Computed values

TiN(100) surface with one Ti atom 2.2 Å below it replaced by Mo; rev-vdW-DF2; distance from the molybdenum atom to its nearest titanium neighbor 2.88 Å